DFT results

compound & symmetry & case & theory & remark & formation energy [eV] \\
\hline
Ti10Si7 & P-31m & neutral titanium vacancy (site 2 of 3), in the silicon-rich limit, using a cell of 34 atoms & hybrid DFT (HSE06) & doubtful: it includes the strain energy of another functional's geometry & 1.91 \\
PtHf3S4Te4 & P2/m & neutral interstitial sulfur, 24-atom supercell, referenced to the pure elements & HSE06+D3(BJ) & doubtful: it includes the strain energy of another functional's geometry & -0.24 \\